## triclinic ZnCuMo2O8 (P-1)
DFT (PBEsol) results
remark: doubtful
largest spin moment on one atom: 0.544 μB

## tetragonal Ba4PdP2 (I-42d), cobalt substitutional on palladium (Co_{Pd}), substitution level 1/4
DFT-LDA results
largest spin moment on one atom: 1.374 μB

## (110) orthorhombic NiTeO4 surface (Imma), 6.4 Å thin film
DFT (PBEsol) results
remark: not the ground state
largest spin moment on one atom: 0.686 μB

## monoclinic Ge2OF4 (Cc), neutral fluorine vacancy (V_{F}) (site 4 of 4), 28-site supercell
r2SCAN meta-GGA results
remark: doubtful: the result may have an error that comes from the set-up or the analysis
largest spin moment on one atom: 0.065 μB

## Ag2Cr3TaS8 (R-3m)
TASK results
largest spin moment on one atom: 3.357 μB

## K2SrThSe4 (P2/m), As substituting for Se (next to 3 K, 2 Sr and 1 Th), 1 in 16
r2SCAN meta-GGA results
remark: doubtful
largest spin moment on one atom: 0.571 μB

## (110) cubic TiVCoAl surface (F-43m), 6.3 Å thin film
r2SCAN meta-GGA results
remark: doubtful
largest spin moment on one atom: 2.333 μB

## TlMo2O2Cl7 (P-1)
DFT-LDA results
largest spin moment on one atom: 0.785 μB

## orthorhombic Ca3CrN3 (Cmcm)
HISS results
remark: doubtful: differences from other cells or methods may come from unequal k-meshes, smearings or other settings
largest spin moment on one atom: 0.878 μB

## monoclinic NaSr2RuO6 (P2_1/c)
r2SCAN meta-GGA results
largest spin moment on one atom: 0.617 μB

## rhombohedral Rb2MnHgCl6 (R-3)
r2SCAN meta-GGA results
remark: not the ground state
largest spin moment on one atom: 4.517 μB

## tetragonal NiMn2Te4 (I4_1/amd)
HSE06 hybrid DFT results
remark: doubtful
largest spin moment on one atom: 3.911 μB

## (11-20) rhombohedral Np2NSb surface (R-3m), 5.0 Å thin film
DFT (PBEsol) results
remark: doubtful: the result may have an error that comes from the set-up or the analysis
largest spin moment on one atom: 3.105 μB

## trigonal BiCo2F9 (P321)
r2SCAN meta-GGA results
remark: not the ground state
largest spin moment on one atom: 3.198 μB

## gamma-Mg2SiO4, molybdenum substitutional on silicon (Mo_{Si}), substitution level 1/8
r2SCAN meta-GGA results
remark: doubtful
largest spin moment on one atom: 1.153 μB

## monoclinic Ba2V3O9 (P2_1), yttrium substitutional on vanadium (Y_{V}) (site 1 of 3), substitution level 1/6
r2SCAN meta-GGA results
remark: doubtful
largest spin moment on one atom: 0.000 μB